Task: estimate the DD-PBE0 on HSE06 geometries result for a Ga vacancy neighboring a substitutional F impurity at the N site in GaN (charge +2, spin 3/2, about Cs symmetry, nucleus: Ga with 4 N at 1.93 to 1.94 Å, 1.93 Å from the atom with the most spin, mean of 2 alike, the higher in isotropic coupling's size of 2 such) (remark: a state with opposed spins is lower; the ground state is unsure).
Answer: ⁶⁹Ga quadrupolar coupling constant C$_{Q}$ 8.35 MHz and Voronoi spin population of the atom -0.003 electrons

Q: What does DD-PBE0 on HSE06 geometries give for Si on Ga's site next to a vacancy of Ga in beta-Ga2O3 (C2/m) (charge -1, spin 1/2, on the Ga site with 4 O at a mean 1.84 Å and the Ga site with 4 O at a mean 1.84 Å, about Cs symmetry, nucleus: Ga with 6 O at 1.91 to 2.05 Å, 2.05 Å from the atom with the most spin, mean of 2 alike) (remark: this charge is never the stable one)?
A: The ⁶⁹Ga quadrupolar coupling constant C$_{Q}$ is 11.2 MHz and the Voronoi spin population of the atom is -0.005 electrons.